Computed values

We ran r2SCAN on K₂VO₂(BO₃) (Pm, no. 6) and found that its density is 3.02 g/cm3, its E_hull (compound itself excluded from the hull) is 141 meV per atom and its cohesive energy is 5.36 eV/atom. When Ca3MgSiO6 (R-3c) (element: Ca) is calculated with a learned potential, harmonic, on a structure that the potential relaxed and DFT didn't, the minimum optical mode frequency at Γ from a machine-learning force field (MLFF, imaginary modes negative) is 190 1/cm, the ω_max(Γ) (MLIP, no LO-TO splitting) is 718 1/cm, the MLIP-predicted frequency of the softest cell-doubling mode (negative for an unstable mode) is 121 1/cm, the wavenumber of the largest imaginary mode from a machine-learned force field (written as negative, 0 if absent) is 0 1/cm, the phonon ω_max (MLIP) is 790 1/cm and the mean phonon frequency ⟨ω⟩ (MLIP) is 393 1/cm.